formula	system	theory	remark	result
bare RuAl(110)	surface Ru atom (bonded to H, 6 Al and 4 Ru, and to Si of the adsorbate; 0.1 Å above the adsorbate-free surface's top heavy atom) beside reacted SiHMe3 (split into C2H6Si (on Ru), H (on Ru) and CH3 (on Ru)), coverage 1.00 per nm²	r²SCAN+rVV10	other products may be lower	bond length Ru-H 1.65 Å; shortest bond length Ru-Al 2.57 Å; longest bond length Ru-Al 2.68 Å; shortest bond length Ru-Ru 2.98 Å; longest bond length Ru-Ru 3.06 Å; bond length Ru-Si (to the adsorbate) 2.40 Å
Ru(0001), with a quarter layer of O in hcp hollows (2×2)	surface Ru atom (bonded to H, O and 9 Ru, and to Ge of the adsorbate; 1.0 Å below the adsorbate-free surface's top heavy atom) beside reacted GeH4 (split into GeH3 (on Ru) and H (on Ru)), coverage 0.99 per nm²	r²SCAN+rVV10	other products may be lower	bond length Ru-H 1.77 Å; bond length Ru-O 2.06 Å; shortest bond length Ru-Ru 2.61 Å; longest bond length Ru-Ru 2.85 Å; bond length Ru-Ge (to the adsorbate) 2.50 Å
α-cristobalite SiO2(101) slab with single (Q3) silanols at a coverage of 4.9 nm⁻²	Ru atom (in HRu; bonded to H, and to 3 O of the surface) of the adsorbed product of the step O-Ru(C5H5)* + H2 → O-RuH* + CpH (earlier: RuCp2 binds at O-H and loses Cp as CpH), 0.61 nm⁻² coverage	r²SCAN+rVV10	the product may have lower forms	bond length Ru-H 1.58 Å; shortest bond length Ru-O (to the surface) 2.04 Å; longest bond length Ru-O (to the surface) 2.37 Å; height above the adsorbate-free surface's top heavy atom 0.0 Å